We ran HSE06 on cadmium tin phosphide (110) (I-42d) on top of zinc germanium arsenide (110) (I-42d) (remark: not checked against measurements) and found that its valence band offset ΔEv (positive if lower in the substrate) is -0.39 eV and its conduction band offset ΔEc (positive if lower in the substrate) is -0.23 eV. When Fm-3m PbSe(110) on Aea2 Si2CN4(100) is calculated with r2SCAN+rVV10 with HSE06 band edges, the valence band offset ΔEv (positive if lower in the substrate) is 2.15 eV. When boron phosphide (100) (F-43m) on top of gallium nitride (100) (F-43m), fit 2 is calculated with r2SCAN+rVV10, the valence band offset ΔEv (positive if lower in the substrate) is 1.94 eV. When magnesium germanide (110) (Fm-3m) on top of copper germanium sulfide (010) (Cc) is calculated with r2SCAN+rVV10 with HSE06 band edges, the valence band offset ΔEv (positive if lower in the substrate) is 0.70 eV and the conduction band offset ΔEc (positive if lower in the substrate) is -0.11 eV. We ran r2SCAN+rVV10 with HSE06 band edges on P63mc GaN(11-20) on Pbca HfO2(011) and found that its valence band offset ΔEv (positive if lower in the substrate) is 1.68 eV and its conduction band offset ΔEc (positive if lower in the substrate) is -1.13 eV. Experiment gives the interface of GaN with HfO2 a valence band offset of 0.3 eV (in size) and a conduction band offset of 1.7 eV (HfO2's edge is the higher, ALD HfO2, XPS). We ran r2SCAN+rVV10 with HSE06 band edges on F-43m AlP(100) on I41/a SrWO4(001) and found that its valence band offset ΔEv (positive if lower in the substrate) is 3.77 eV and its conduction band offset ΔEc (positive if lower in the substrate) is 0.09 eV. When barium trisulfide (001) (P-42_1m) on top of GeAsSe (001) (Pnna) is calculated with r2SCAN+rVV10 with HSE06 band edges, the valence band offset ΔEv (positive if lower in the substrate) is -0.03 eV and the conduction band offset ΔEc (positive if lower in the substrate) is 0.15 eV. When gallium oxide (100) (C2/m) on top of magnesium oxide (100) (Fm-3m) is calculated with HSE06 (remark: this method missed its lab check), the valence band offset ΔEv (positive if lower in the substrate) is -0.67 eV and the conduction band offset ΔEc (positive if lower in the substrate) is -3.17 eV.